Task: estimate the r2SCAN+U result for NaMn3(CO3)4 (space group #155).
Answer: electric field gradient Vzz at Na -0.69 ×10²¹ V/m², sodium electric field gradient (EFG) asymmetry parameter 0.00, magnitude of e²qQ/h at the Na site 1.73 MHz, highest Na NQR frequency 0.866 MHz, electric field gradient Vzz at Mn -1.45 ×10²¹ V/m² and manganese electric field gradient (EFG) asymmetry parameter 0.27

Task: estimate the r²SCAN result for AgSe (space group #15).
Answer: plasma frequency ωp 4.54 eV, rms electron group velocity at EF 7.24 ×10⁵ m/s, resistivity–mean free path product (ρλ) 18.1 ×10⁻¹⁶ Ω m², min. plasma freq. 2.49 eV, largest intraband plasma frequency 6.91 eV and ρ0λ along the best axis 8.21 ×10⁻¹⁶ Ω m²

Q: What does r²SCAN give for YPt3 (space group #194)?
A: The interband contribution to ε2 at 0.5 eV is 58, the interband contribution to ε2 at 0.75 eV is 43, the interband contribution to ε2 at 1 eV is 28, the interband contribution to ε2 at 1.25 eV is 21, the interband contribution to ε2 at 1.5 eV is 19 and the interband contribution to ε2 at 2 eV is 21.

Q: What does r2SCAN shifted to the HSE06 gap + spin-orbit coupling give for Bi3O3(AsO4) (space group #160)?
A: The long-wavelength refractive index is 2.24, the electronic contribution to the dielectric constant is 5.02, the optical constant n at 589 nm is 2.35, the optical birefringence (λ → ∞) is 0.089, the birefringence value (Δn) at λ = 589 nm is 0.112 and the Abbe coefficient is 14.

Q: What does r²SCAN give for Y2CuAl (space group Amm2)?
A: The net magnetic moment μ is 0.2 μB/atom.

Task: estimate the r²SCAN result for Sc8Co2Ru (space group C2/m).
Answer: mean imaginary part of the interband dielectric function from 800 to 2500 nm 26

Q: What does r²SCAN give for Ba2Sr3Al5Sn (space group #187) (remark: metallic, and in good metals electrons carry most of the heat)?
A: The K/μ is 1.68, the longitudinal elastic wave velocity (vl) is 4.00 km s⁻¹, the vt is 2.30 km s⁻¹, the average sound velocity is 2.56 km s⁻¹, the T_Debye is 244 K and the κph,min is 0.49 W/m·K.

Task: estimate the r²SCAN result for Li2BeH4 (space group I-42m).
Answer: computed band gap 4.6 eV

Task: estimate the r²SCAN result for Pd2Au3In2 (space group #12).
Answer: unscreened Drude plasma energy 7.10 eV, minimum unscreened plasma energy over polarizations 6.44 eV, −ε1/ε2 at 633 nm 0.91, opaque-surface solar absorptance α_sol 29 %, T_lum (film thickness 10 nm) 39 % and bandwidth of hyperbolic dispersion 0.00 eV

Q: What does r²SCAN give for Pd6As2Se (space group #12)?
A: The Pd 4d contribution to N(EF) in states per eV per Pd atom is 0.33, the As 4s contribution to N(EF) in states per eV per As atom is 0.091, the As 4p contribution to N(EF) in states per eV per As atom is 0.40 and the Se 4p contribution to N(EF) in states per eV per Se atom is 0.65.

Q: What does r²SCAN give for Ni2GeSi (space group #31)?
A: The Ni–Si nearest-neighbor distance is 2.26 Å and the Ni–Ge nearest-neighbor distance is 2.33 Å.

Task: estimate the r²SCAN result for Nb4W2Ga3C3 (space group #15).
Answer: Nb 4d contribution to N(EF) in states per eV per Nb atom 0.60, W 5d contribution to N(EF) in states per eV per W atom 0.71, Ga 4s contribution to N(EF) in states per eV per Ga atom 0.044, Ga 4p contribution to N(EF) in states per eV per Ga atom 0.14 and C 2p contribution to N(EF) in states per eV per C atom 0.083